Simulation summary

## LaTlS2 (space group R-3m)
PET-MAD-S 1.6 (machine-learned potential) results
G_VRH: 18.61 GPa
Young's modulus (Voigt–Reuss–Hill average): 48.44 GPa
C11: 74.51 GPa
C12: 30.55 GPa
C13: 28.54 GPa
C33: 50.17 GPa

## InZn₃ScO₆ (space group #160)
PET-MAD-S 1.6+D3(BJ) (machine-learned potential) results
G_VRH: 49.21 GPa
Young's modulus (Voigt–Reuss–Hill average): 133.4 GPa
C11: 244.0 GPa
C12: 158.9 GPa
C13: 92.55 GPa
C33: 226.0 GPa

## Cs2SrCdBr6 (space group Fm-3m)
PET-MAD-S 1.6 (machine-learned potential) results
G_VRH: 9.82 GPa
Young's modulus (Voigt–Reuss–Hill average): 25.65 GPa
C11: 42.36 GPa
C12: 12.01 GPa
C44: 7.28 GPa
polycrystalline Poisson's ratio ν (Hill average): 0.307

## Ge₂As₂O (space group #36)
SevenNet-l3i5 (machine-learned potential) results
G_VRH: 11.12 GPa
Young's modulus (Voigt–Reuss–Hill average): 27.69 GPa
polycrystalline Poisson's ratio ν (Hill average): 0.245
polycrystalline longitudinal elastic wave velocity vl: 2.738 km/s
polycrystalline transverse sound velocity: 1.590 km/s
ΘD (elastic): 183.4 K

## PbSiS₄ (space group #82)
PET-OMAD-S (machine-learned potential) results
G_VRH: 10.15 GPa
Young's modulus (Voigt–Reuss–Hill average): 24.81 GPa
C11: 28.41 GPa
C12: -2.09 GPa
C13: 16.98 GPa
C33: 36.87 GPa

## SnGe13 (space group I-4m2)
PET-OMat-S (machine-learned potential) results
G_VRH: 37.94 GPa
Young's modulus (Voigt–Reuss–Hill average): 91.97 GPa
C11: 109.0 GPa
C12: 14.97 GPa
C13: 35.45 GPa
C33: 89.37 GPa

## GaIrRuTi (space group #216)
PET-OMAD-S (machine-learned potential) results
G_VRH: 115.0 GPa
Young's modulus (Voigt–Reuss–Hill average): 295.0 GPa
C11: 368.2 GPa
C12: 155.3 GPa
C44: 121.1 GPa
polycrystalline Poisson's ratio ν (Hill average): 0.283

## Ga₄Sc₂Ca₄O₁₃ (space group #121)
SevenNet-l3i5 (machine-learned potential) results
G_VRH: 23.10 GPa
Young's modulus (Voigt–Reuss–Hill average): 62.98 GPa
highest phonon frequency at q = 0 for the cell used in the calculation: 690.2 cm^-1
ΔE_mix vs. I4̄3m Ca₄Sc₆O₁₃ and I4̄3m Ca₄Ga₆O₁₃: 2.330 meV atom⁻¹
polycrystalline Poisson's ratio ν (Hill average): 0.363
polycrystalline longitudinal elastic wave velocity vl: 5.857 km/s

## Ca₂BaC₃N₆ (space group #12)
PET-OMAD-S (machine-learned potential) results
G_VRH: 16.48 GPa
Young's modulus (Voigt–Reuss–Hill average): 45.44 GPa
highest phonon frequency at q = 0 for the cell used in the calculation: 2017 cm^-1
polycrystalline Poisson's ratio ν (Hill average): 0.379
polycrystalline longitudinal elastic wave velocity vl: 5.364 km/s
polycrystalline transverse sound velocity: 2.369 km/s

## Al₂RhPd₃Ta₂ (space group #107)
PET-OMAD-S (machine-learned potential) results
G_VRH: 81.84 GPa
Young's modulus (Voigt–Reuss–Hill average): 215.0 GPa
highest phonon frequency at q = 0 for the cell used in the calculation: 344.6 cm^-1
ΔE_mix vs. P4/mmm TaRh₂Al and P4/mmm TaPd₂Al: 0.755 meV atom⁻¹
polycrystalline Poisson's ratio ν (Hill average): 0.313
polycrystalline longitudinal elastic wave velocity vl: 5.043 km/s

## PbSn₂Si (space group #156)
PET-OMat-S (machine-learned potential) results
G_VRH: 18.59 GPa
Young's modulus (Voigt–Reuss–Hill average): 47.98 GPa
C11: 63.22 GPa
C12: 28.59 GPa
C13: 20.58 GPa
C33: 77.12 GPa

## Cd₂Ca₂SiGe (space group #74)
PET-OMat-S (machine-learned potential) results
G_VRH: 28.40 GPa
Young's modulus (Voigt–Reuss–Hill average): 71.07 GPa
highest phonon frequency at q = 0 for the cell used in the calculation: 225.4 cm^-1
ΔE_mix vs. P4/nmm CaCdGe and P4/nmm CaCdSi: 1.698 meV atom⁻¹
polycrystalline Poisson's ratio ν (Hill average): 0.252
polycrystalline longitudinal elastic wave velocity vl: 4.274 km/s